| crystal | symmetry | case | theory | distance from the B atom to its nearest neighbour, Se (charge -3) [Å] |
|---|---|---|---|---|
| cristobalite-like GeSe2 | I-42d | B interstitial (B_i) | DD-RSH-CAM | 1.99 |